DFT results

1. Mn-doped Σ13 (431)[1̄11] symmetric tilt GB in fcc Cu, GB solute coverage = 1.02 atoms nm⁻²: GGA-PBEsol (remark: the same calculation in r2SCAN missed its lab check) strongest-binding-site segregation energy, relative to the most stable site in bulk Cu (negative if bound) -0.28 eV